Formula & Space group & System & Method & N(E) within ~0.4 eV of E$_F$ [states/eV per atom] \\
\hline
Ta$_4$Ru$_5$Zn & P4/mmm & neutral missing Ta atom (8-fold site), 40-atom supercell & r2SCAN meta-GGA & 0.548 \\
Nb2IrRh & P4/mmm & neutral Nb-on-Ir antisite, 32-atom cell & HSE03 & 0.627 \\
Pd5Cu2Sb & Fmmm & Ga substituting for Sb, 1 in 4 & r2SCAN meta-GGA & 0.482 \\
D022 TaPd$_3$ & I4/mmm & - & HSE06 hybrid DFT & 0.280 \\